| Formula | Theory | Remark | ΔE_diss(0 K) [eV] |
|---|---|---|---|
| gas-phase dissociation BHMeCl⁻ → BHMe⁻ + Cl | ωB97M-V//ωB97X-D3(BJ) | not checked against measurements; the ion is at best metastable | 5.06 |